Sc5MoN6 (scandium molybdenum nitride) (No. 12), (010)-oriented surface, 4.7-Å-thick slab / DFT (PBEsol) / mean density of states in a window of roughly ±0.2 eV centred on EF: 0.486 states/eV per atom
intermetallic PtZnIn (No. 216), (110)-oriented surface, 6.5-Å-thick slab / HSE12s+SOC / mean density of states in a window of roughly ±0.2 eV centred on EF: 0.418 states/eV per atom
CaCu2Si (R-3m), (10-10) surface, 7.1 Å film / DFT-LDA / mean density of states in a window of roughly ±0.2 eV centred on EF: 0.321 states/eV per atom
Y2PdGe (yttrium palladium germanide) (No. 11), (110)-oriented surface, 10.0-Å-thick slab / HSE06 hybrid DFT / mean density of states in a window of roughly ±0.2 eV centred on EF: 0.538 states/eV per atom